{"compound": "YbHCl", "space_group": "P4/nmm", "system": "at 300 K", "method": "DFT (r2SCAN)", "frequency at 50% cumulative lattice thermal conductivity for 100 nm grains [cm^-1]": 63, "frequency at 90% cumulative lattice thermal conductivity for 100 nm grains [cm^-1]": 113}
{"compound": "CdCl2-type cadmium bromide", "system": "at 300 K", "method": "r2SCAN+rVV10", "frequency at 50% cumulative lattice thermal conductivity for 100 nm grains [cm^-1]": 42, "frequency at 90% cumulative lattice thermal conductivity for 100 nm grains [cm^-1]": 96}
{"compound": "ZnPdF6", "space_group": "R-3", "system": "at 300 K", "method": "DFT (r2SCAN)", "frequency at 50% cumulative lattice thermal conductivity for 100 nm grains [cm^-1]": 71, "frequency at 90% cumulative lattice thermal conductivity for 100 nm grains [cm^-1]": 148}
{"compound": "K2Cd2OSe2", "space_group": "C2/m", "system": "at 300 K", "method": "r2SCAN+rVV10", "frequency at 50% cumulative lattice thermal conductivity for 100 nm grains [cm^-1]": 37, "frequency at 90% cumulative lattice thermal conductivity for 100 nm grains [cm^-1]": 122}
{"compound": "MgCr2Te4", "space_group": "Fd-3m", "system": "at 300 K", "method": "r2SCAN+rVV10", "frequency at 50% cumulative lattice thermal conductivity for 100 nm grains [cm^-1]": 48, "frequency at 90% cumulative lattice thermal conductivity for 100 nm grains [cm^-1]": 89}
{"compound": "PrOBr", "space_group": "P4/nmm", "system": "at 600 K", "method": "r2SCAN+rVV10", "frequency at 50% cumulative lattice thermal conductivity for 100 nm grains [cm^-1]": 81, "frequency at 90% cumulative lattice thermal conductivity for 100 nm grains [cm^-1]": 398}
{"compound": "ZrTiS6", "space_group": "Pm", "system": "at 600 K", "method": "r2SCAN+rVV10", "frequency at 50% cumulative lattice thermal conductivity for 100 nm grains [cm^-1]": 74, "frequency at 90% cumulative lattice thermal conductivity for 100 nm grains [cm^-1]": 167}
{"compound": "Mg2MnAsO6", "space_group": "P1", "system": "at 600 K", "method": "r2SCAN+U", "frequency at 50% cumulative lattice thermal conductivity for 100 nm grains [cm^-1]": 118, "frequency at 90% cumulative lattice thermal conductivity for 100 nm grains [cm^-1]": 289}